DFT results

CoH⁺ + F + 2e⁻ channel in electron ionization of gaseous CoHF | ωB97M-V//ωB97X-D3(BJ) (remark: not checked against measurements) | 0 K thermochemical threshold energy 12.98 eV
gas-phase dissociative electron attachment e⁻ + GaCl2(OPh) → GaCl(OPh) + Cl⁻ | ωB97M-V//ωB97X-D3(BJ) (remark: not checked against measurements) | 0 K thermochemical threshold energy 0.57 eV
gas-phase electron-impact dissociative ionization e + RuF2(NH2) → RuF2⁺ + NH2 + 2e | B2GP-PLYP-D3(BJ)//ωB97X-D3(BJ) (remark: not checked against measurements; a ground state's spin is unsure) | 0 K thermochemical threshold energy 12.50 eV
gas-phase dissociative electron attachment e⁻ + Sn(NEtMe)2 → Sn(NEtMe)⁻ + NEtMe | B2GP-PLYP-D3(BJ)//ωB97X-D3(BJ) (remark: not checked against measurements) | 0 K thermochemical threshold energy 2.00 eV
the gas-phase dissociative ionization e⁻ + IrH(chd) → IrH + chd⁺ + 2 e⁻, chd: 1,3-cyclohexadiene | r²SCAN-D4//ωB97X-D3(BJ) (remark: not checked against measurements) | 0 K thermochemical threshold energy 10.96 eV
gas-phase reaction e + GeCl2(PH3) → GeCl(PH3) + Cl⁺ + 2e | B2GP-PLYP-D3(BJ)//ωB97X-D3(BJ) (remark: not checked against measurements) | 0 K thermochemical threshold energy 16.78 eV
the gas-phase dissociative ionization e⁻ + InH2(NHMe) → InH(NHMe) + H⁺ + 2 e⁻ | CCSD(T)//ωB97X-D3(BJ) (remark: not checked against measurements) | 0 K thermochemical threshold energy 16.67 eV
the gas-phase dissociative ionization e⁻ + GeCl3(NC4H8) → GeCl2(NC4H8)⁺ + Cl + 2 e⁻, ligand: pyrrolidino | r²SCAN-D4//ωB97X-D3(BJ) (remark: not checked against measurements) | 0 K thermochemical threshold energy 10.95 eV
gas-phase ion-pair formation e⁻ + TeH(NHMe) → Te(NHMe)⁺ + H⁻ + e⁻ | PBE0-D3(BJ)//ωB97X-D3(BJ) (remark: not checked against measurements; a ground state's spin is unsure) | 0 K thermochemical threshold energy 9.64 eV
ion-pair production in the gas phase (e + SeO2Br2 → SeOBr2⁺ + O⁻ + e) | CCSD(T)//ωB97X-D3(BJ) (remark: not checked against measurements) | 0 K thermochemical threshold energy 11.40 eV
the gas-phase dissociative electron attachment e⁻ + MnCl → Mn + Cl⁻ | B2GP-PLYP-D3(BJ)//ωB97X-D3(BJ) (remark: not checked against measurements) | 0 K thermochemical threshold energy -0.10 eV
gas-phase dissociative ionization e⁻ + WF5(NEt2) → WF5⁺ + NEt2 + 2 e⁻ | ωB97M-V//ωB97X-D3(BJ) (remark: not checked against measurements) | 0 K thermochemical threshold energy 12.15 eV
gas-phase dissociative electron attachment e⁻ + ZrCl(NMe2) → ZrCl⁻ + NMe2 | B2GP-PLYP-D3(BJ)//ωB97X-D3(BJ) (remark: not checked against measurements; a ground state's spin is unsure; spin-contaminated) | 0 K thermochemical threshold energy 3.11 eV
the gas-phase dissociative electron attachment e⁻ + MgH(OEt) → Mg(OEt) + H⁻ | PBE0-D3(BJ)//ωB97X-D3(BJ) (remark: not checked against measurements) | 0 K thermochemical threshold energy 2.20 eV
gas-phase dissociative attachment (e + As(SH)3 → SH⁻ + As(SH)2) | B2GP-PLYP-D3(BJ)//ωB97X-D3(BJ) (remark: not checked against measurements) | 0 K thermochemical threshold energy 0.24 eV
gas-phase electron-impact dissociative ionization Ga(allyl) + e⁻ → Ga⁺ + allyl + 2e⁻ | PBE0-D3(BJ)//ωB97X-D3(BJ) (remark: not checked against measurements) | 0 K thermochemical threshold energy 8.27 eV